According to r2SCAN+rVV10, a rearranged form of amorphous Si3N4 with NH2 and NH, after adsorbing 3.4 HCl per nm² (1.16 nm² cell) (remark: a rebuilt layer, which a real surface needn't reach; one patch of a glass that a learned potential made; the starting surface has a lower form) has a shift of the vacuum level from the unmodified surface (against the potential deep in the slab) of 1.37 eV.

According to r2SCAN+rVV10, an adsorbed Al monomer on compressively strained Cu(110) (1.5%, biaxial) (remark: this method missed its lab check on metal adatoms) has an adsorption energy from the free atom (negative if bound) of -4.096 eV.

At the r²SCAN level, Nb on Sn's site next to a vacancy of Sn in rutile SnO2 in P42/mnm (in its lowest form at each charge) (remark: the supercell may bias an open shell's anisotropy; not checked against measurements) shows a lowest principal value of the elastic dipole (positive if it expands the crystal) (charge -2, Fermi level at the valence band top) of 1.1 eV, a middle principal value of the elastic dipole (positive if it expands the crystal) (charge -2, Fermi level at the valence band top) of 6.6 eV and a highest principal value of the elastic dipole (positive if it expands the crystal) (charge -2, Fermi level at the valence band top) of 12.2 eV.

At the r2SCAN+rVV10 level, the reaction Zr* + 4 F* + 2 CF3COOH(g) → Zr vacancy + ZrF2(CF3COO)2(g) + 2 HF(g) at a top Zr atom (originally bonded to 6 F) on ZrF4(100) in the β phase (periodic surface cell, 1.54 nm² in area) (remark: this method missed its lab check on which materials etch) shows an overall reaction energy per atom removed of 3.89 eV.

At the r2SCAN+rVV10 level, the band of the symmetric N-H stretch of NH2 bonded to two Ru (one mode per cell) at the reacting site before the step NH2* → NH* + H* (earlier: NH2 is adsorbed alone) on clean Ru(0001) (computational cell 1.0 nm² in area) shows a mean length of the stretching bonds of 1.017 Å and a Cartesian force constant between the bond's two atoms (along the bond) of 39.6 eV/Å².

According to PBEsol on r2SCAN geometries, an Re atom dissolved interstitially in amorphous Ru46W28N26 (initial guess: largest voids, structure relaxed, mean across sites) (remark: the same calculation in r2SCAN missed its lab check; a learned potential made the glass; single hops understate the barrier to diffusion) has a barrier of the easiest single hop of 1.67 eV.

According to r2SCAN+rVV10, the band of the antisymmetric C-H stretch of CH3 bonded to N (the higher in wavenumber of 2 such; 2 modes per cell) at the reacting site after the step SiMe3(NMe2) → SiMe3* + NMe2* on β-Ga2O3(010) with no adsorbed species (computational cell 1.4 nm² in area) (remark: such values missed their lab check in r2SCAN+rVV10; the product may have lower forms) has a harmonic wavenumber (intensity-weighted mean) of 3138 cm-1, an anharmonic wavenumber (Morse estimate) of 3008 cm-1 and a harmonic wavenumber with D in place of H of 2328 cm-1.

At the ωB97M-V//ωB97X-D3(BJ) level, the gas-phase dissociation Y(NH2)(OiPr)2⁻ → Y(NH2)(OiPr) + OiPr⁻ (remark: not checked against measurements) shows a dissociation energy at 0 K of 3.52 eV.

At the r2SCAN+rVV10 level, the etch step *OH + *OH → *O + H2O(g) (H2O forming from OH and a neighbouring OH; once the site has reacted with 2 HBr) on pristine (10-10) facet of hexagonal wurtzite ZnO (simulation box with 1.34 nm² in-plane area) (remark: not checked against measurements; the initial surface may have a lower form) shows an activation barrier of 2.05 eV and a reverse barrier (from the adsorbed products) of 0.84 eV.

According to RPBE on r2SCAN geometries, an Pt atom dissolved interstitially in amorphous TaC (initial guess: largest voids, structure relaxed, mean across sites) (remark: the same calculation in r2SCAN missed its lab check; a learned potential made the glass; the glass settled further at some sites; some hops end in hardly any well; single hops understate the barrier to diffusion) has a barrier of the easiest single hop of 1.74 eV and a solution energy at the easiest hop's saddle (against bulk Pt) of 1.24 eV.

According to HSE, polar orthorhombic ZrO2 (space group Pca2_1) with 6.25% of the cations replaced by Ge and 6.25% by Sn (zero pressure, one Zr28Ge2Sn2O64 SQS) (remark: not checked against measurements; the polar phase is strongly distorted) has a mean optical permittivity of 4.56.

At the r²SCAN level, N on the B site (NB) in h-boron nitride in No. 194 (at the measured lattice, charge +2, atom: B with 3 N at 1.41 to 1.52 Å, 2.5 Å from the defect) shows a Bader charge of B (ground state) of 2.22 e and a change in the Bader charge of B (from the perfect crystal) of 0.00 e.

At the r²SCAN level, Zn at the Σ = 5 (310)[001] symmetric tilt grain boundary in bcc W (occupying W lattice sites, 1.26 solutes per nm²) shows a shortest Zn-W distance of 2.58 Å, a Bader charge of the Zn solute of -0.16 e and an expansion normal to the boundary, relative to the clean one of -0.02 Å.

According to HSE06+D3(BJ)//r2SCAN+rVV10, Ni_4 cluster supported on a MoTe2 monolayer (non-reacted adsorption configuration) (remark: the same calculation in r2SCAN+rVV10 missed its lab check; an atom lies within the surface; rests on an intact structure that is metastable against reacting with the surface; the flat form isn't level) has an energy of the heaped or upright form less the flat-lying form of 1.18 eV.

According to RPBE on r2SCAN geometries, Nb on Ti's site in TiAlN2 in I41/amd (an ordered alloy) (remark: not checked against measurements) has a solution energy (against bulk Nb and bulk Ti) of 1.53 eV.

At the ωB97M-V//ωB97X-D3(BJ) level, the gas-phase dissociative ionization e⁻ + Ti(SiMe3)(OMe)3 → Ti(OMe)3⁺ + SiMe3 + 2 e⁻ (remark: not checked against measurements) shows a thermochemical threshold energy at 0 K of 8.75 eV.

At the r2SCAN ΔSCF on r2SCAN+rVV10 geometries level, a Sn atom (bonded to 4 N, and to N of the surface) of intact adsorbed Sn(NMe2)4 on clean, distorted cubic TaN(100) surface (coverage = 0.65/nm2) (remark: its lab check passed, but had no case like this; the thin slab distorts; the surface is metastable, as it has a lower form; the slab is probably too thin, so it may be 0.4 eV off; its calibration, in a metal, may not carry over; at best metastable, as a reacted form is lower) shows a core-level Sn 3d5/2 binding energy (from the Fermi level, calibrated to one measured line) of 486.73 eV.

According to rev-vdW-DF2, OH-covered Rh(100) (slab area 1.16 × 10⁻¹⁴ cm² per cell) has a work function (10.3 per nm²) of 4.71 eV, a mean Bader charge per adsorbate (10.3 per nm²) of -0.42 e, a work function (12.0 per nm²) of 4.61 eV, a mean Bader charge per adsorbate (12.0 per nm²) of -0.41 e, a work function (13.8 per nm²) of 4.52 eV and a mean Bader charge per adsorbate (13.8 per nm²) of -0.41 e.

According to r2SCAN+rVV10//rev-vdW-DF2, adsorbed Cl atom on the Si-terminated (10-12) surface of NbSi2 carrying 13.7 preadsorbed Si per nm² (slab area 1.53 × 10⁻¹⁴ cm² per cell) (remark: the same calculation in rev-vdW-DF2 missed its lab check on clean surfaces; the surface itself rearranges; the layer has a lower arrangement that the search missed) has an adsorption energy (negative if bound) of -3.82 eV and a change in adsorption energy from the clean surface (positive if weaker) of -0.01 eV.

According to rev-vdW-DF2, the band of the O-H stretch of weakly hydrogen-bonded OH bonded to Si (the higher in wavenumber of 2 such; one mode per cell) at the reacting site after the step O-SiMe3* + ZnEt2 → O-ZnEt* + SiMe3Et (earlier: SiMe3(NMe2) binds at O-H and loses NMe2 as HNMe2) on Q³ α-cristobalite SiO2(101) surface (4.9 SiOH nm⁻²) (computational cell 1.6 nm² in area) (remark: not checked against measurements; the product may have lower forms) has an infrared intensity (per cell, field normal to the surface) of 81 km/mol.

According to transition-state theory on HSE06-D3(BJ) on r2SCAN+rVV10 geometries, one F atom on free-standing monolayer 1H-WSe2 with two Se vacancies, one in each face and as close as they can be (remark: not checked against measurements; bonds of the sheet break open; only between two bound sites, not for getting free; leaving the opening costs more; rough, by a factor of ten or more; no tunnelling) has a log10 of the rate of crossing the barrier through the sheet in s⁻¹ (from where it lands, 25 °C) of -21.8 and a log10 of the rate of crossing the barrier through the sheet in s⁻¹ (from where it lands, 400 °C) of -2.5.

According to binary-encounter-Bethe (BEB) theory on G0W0 levels//ωB97X-D3(BJ), gaseous SiH(NHtBu) (name: (tert-butylamido)hydridosilicon) (remark: not checked against measurements) has a total electron-impact ionization cross section at 70 eV of 18.2 Å², a total electron-impact ionization cross section at 100 eV of 17.4 Å², a total electron-impact ionization cross section at 200 eV of 13.5 Å², a total electron-impact ionization cross section at 500 eV of 7.76 Å² and a total electron-impact ionization cross section at 1000 eV of 4.66 Å².

At the r²SCAN level, an unsupported Ø 0.43 nm nanowire with [001] axial orientation, made of titanium trialuminide in No. 139 (D0₂₂ phase, 8 atoms per 1D unit cell, Al6Ti2) (remark: partly reconstructed from the ideal cut; magnetic here, unlike the bulk, perhaps spuriously) shows a mean change in bond length on relaxing from the ideal cut of -2.2 % and a largest distance between nuclei across the wire of 2.8 Å.

According to harmonic transition-state theory on r2SCAN+rVV10//rev-vdW-DF2, the reaction Ni(iPr-amd)2* → Ni(CH3CH(CH3)NC(CH3)NC(CH3)CH3)(iPr-amd)* + H* on Al/Ni-terminated NiAl(110) precovered with 12.2 Al per nm² (1.64 nm² cell, iPr-amd: N,N'-diisopropylacetamidinate) (remark: the same calculation in rev-vdW-DF2 missed its lab check on clean surfaces' barriers; the surface itself rearranges; may be too fast, as any rise to the separated fragments isn't counted) has a log10 of the forward rate constant in s⁻¹ (200 °C) of 5.4, a log10 of the forward rate constant in s⁻¹ (300 °C) of 6.7, a log10 of the forward rate constant in s⁻¹ (400 °C) of 7.7 and a log10 of the reaction probability per collision from the gas (300 °C) of 0.0.